monoclinic La₆BiSb₃As₂ (C2/m) | r²SCAN+rVV10 | band centre from the Fermi level (filled shells, As 4s) -9.82 eV | electrons per atom (filled shells, As 4p) 3.9 | band centre from the Fermi level (filled shells, As 4p) -1.83 eV
Sc4SnC2Te (P-6m2) | r2SCAN | band centre from the Fermi level (filled shells, C 2p) -2.20 eV | electrons per atom (filled shells, Te 5s) 1.7 | band centre from the Fermi level (filled shells, Te 5s) -12.07 eV | electrons per atom (filled shells, Te 5p) 4.6 | band centre from the Fermi level (filled shells, Te 5p) -3.68 eV
monoclinic hafnium zirconium indium carbide (Hf₂Zr₄In₃C₃) (C2/c) | r2SCAN | band centre from the Fermi level (filled shells, In 5p) -2.30 eV | electrons per atom (filled shells, C 2p) 3.3 | band centre from the Fermi level (filled shells, C 2p) -3.33 eV
monoclinic HfTeSe (P2₁/m) | r²SCAN+rVV10 | band centre from the Fermi level (filled shells, Se 4p) -3.51 eV
monoclinic silver plutonium chloride (Ag₃PuCl₈) (C2/m) | r²SCAN+rVV10 | band centre from the Fermi level (filled shells, Cl 3p) -2.84 eV
monoclinic Y₆SnAs₂Se₃ (C2/m) | r²SCAN+rVV10 | band centre from the Fermi level (filled shells, As 4s) -11.38 eV | electrons per atom (filled shells, As 4p) 4.0 | band centre from the Fermi level (filled shells, As 4p) -3.27 eV | electrons per atom (filled shells, Se 4p) 4.7 | band centre from the Fermi level (filled shells, Se 4p) -4.82 eV
rhombohedral CuInSeS (R3m) | r2SCAN | band centre from the Fermi level (filled shells, Se 4p) -3.85 eV | electrons per atom (filled shells, S 3p) 4.6 | band centre from the Fermi level (filled shells, S 3p) -5.08 eV
orthorhombic barium ytterbium cadmium antimonide (BaYbCdSb₂) (Cmc2₁) | r²SCAN+rVV10 | band centre from the Fermi level (filled shells, Cd 4d) -9.66 eV | electrons per atom (filled shells, Sb 5s) 1.6 | band centre from the Fermi level (filled shells, Sb 5s) -9.57 eV | electrons per atom (filled shells, Sb 5p) 4.4 | band centre from the Fermi level (filled shells, Sb 5p) -2.57 eV
orthorhombic Y₃GeTe₂ (Immm) | r²SCAN+rVV10 | band centre from the Fermi level (filled shells, Te 5s) -12.60 eV | electrons per atom (filled shells, Te 5p) 4.5 | band centre from the Fermi level (filled shells, Te 5p) -4.27 eV
orthorhombic Ba₂SiAsP (Pmmn) | r²SCAN+rVV10 | band centre from the Fermi level (filled shells, As 4p) -2.27 eV | electrons per atom (filled shells, P 3p) 4.2 | band centre from the Fermi level (filled shells, P 3p) -3.14 eV
orthorhombic CdSnSbAs (I2₁2₁2₁) | r²SCAN+rVV10 | band centre from the Fermi level (filled shells, Sb 5s) -9.32 eV | electrons per atom (filled shells, Sb 5p) 3.8 | band centre from the Fermi level (filled shells, Sb 5p) -2.44 eV | electrons per atom (filled shells, As 4s) 1.7 | band centre from the Fermi level (filled shells, As 4s) -11.03 eV | electrons per atom (filled shells, As 4p) 4.0
rhombohedral Y₈CP₃Se₄ (R3̄m) | r2SCAN | band centre from the Fermi level (filled shells, Se 4p) -4.50 eV